Calculated properties

- zinc orthoarsenite in Pbam: r²SCAN B_0 54 GPa
- SrMgTe2 in P2/m: r2SCAN+rVV10 B_0 30 GPa
- URh6Sn in P4/mmm: r²SCAN B_0 227 GPa
- IrPtAlSi3 in R3m: r²SCAN B_0 177 GPa
- Zr2PdPt6Au in C2/m: GGA-PBEsol B_0 234 GPa
- SmAu4Si2 in Cmmm: r²SCAN B_0 124 GPa
- Ba6Sr4V6O25 in P1: r²SCAN B_0 49 GPa
- MgSc6C2O6 in Fm-3m: r²SCAN B_0 176 GPa
- CeThO4 in P6_3mc: r2SCAN+rVV10 B_0 177 GPa
- Hf4Zr2Sn3N4 in Pmm2: r²SCAN B_0 156 GPa
- Mn2FeNi4Cd4 in P4/mmm: r²SCAN B_0 63 GPa
- Ta6In3C4 in P-6m2: r²SCAN B_0 195 GPa